Task: estimate the r2SCAN+rVV10 result for the etch step (*O)3Si(SH) + HCl(g) → (*O)3SiCl + H2S(g) (HCl replacing SH) on SiO₂(101) surface in the α-cristobalite phase with a silanol number of 4.9 OH/nm² (single silanols) (1.63 nm² slab model).
Answer: change in the cell's outward dipole (after the step, with any gaseous product gone, from the surface before the step) 0.12 e Å

Task: estimate the r2SCAN+rVV10 result for the etch step (*Si)(*SiH)2SiF + HF(g) + HF(g) → (*Si)(*SiH)SiF2 + *SiH2 + HF(g) (HF breaking the Si-Si chain bond, with a second HF as the proton's relay) on (110)-oriented silicon in which every top surface atom carries one H atom (1.25 nm² slab model).
Answer: change in the cell's outward dipole (at the transition state, from the surface before the step) -0.15 e Å and change in the cell's outward dipole (after the step, with any gaseous product gone, from the surface before the step) -0.05 e Å